clean C54 TiSi2(001) versus amorphous HfO2 with 6.7 OH groups per nm², initial uptake of tetrakis(dimethylamido)hafnium with no inhibitor, precursor pressure of 10 Pa by transition-state theory on rev-vdW-DF2//r²SCAN+rVV10 (no better than guessing on published processes) (remark: this method missed its lab check on sticking probabilities; first steps on ideal surfaces, not a film's selectivity; one patch of a glass that a learned potential made; the slab has a lower form; this approach missed its lab check on selectivity; uptake on TiSi2(001) may be too high) → log10 of the uptake rate on TiSi2(001) over that on HfO2 (150 °C) 0.0, log10 of the uptake rate on TiSi2(001) over that on HfO2 (250 °C) 0.0, log10 of the uptake rate on TiSi2(001) over that on HfO2 (350 °C) 0.2